Computed values

[r²SCAN] rhombohedral Y4CuAg2Zn (space group R-3m, No. 166): second-order elastic constant C11 = 118 GPa, second-order elastic constant C12 = 50.6 GPa, second-order elastic constant C13 = 45.2 GPa, second-order elastic constant C33 = 123 GPa, second-order elastic constant C44 = 30.5 GPa, second-order elastic constant C14 = -4.2 GPa